{"formula": "AlCu3", "sg": "I4/mmm, tetragonal", "xc": "DFT (r2SCAN)", "mass density [g cm⁻³]": 7.488, "mean nearest-neighbour distance [Å]": 2.554, "unit-cell parameter a [Å]": 3.612, "unit-cell edge length c [Å]": 7.399, "shortest Cu–X distance (X any atom) [Å]": 2.554}
{"formula": "Nb3K2CsO9", "sg": "P3m1, trigonal", "xc": "DFT (LDA)", "calculated E_gap [eV]": 2.58}
{"formula": "CaSbO2Cl", "sg": "P2_1/m, monoclinic", "xc": "PBEsol+D3(BJ)", "ΔHf [eV per atom]": -2.24}
{"formula": "HfCu4Zn", "sg": "F-43m", "xc": "MACE-MPA-0 (machine-learned potential)", "ΔHf [eV per atom]": -0.15}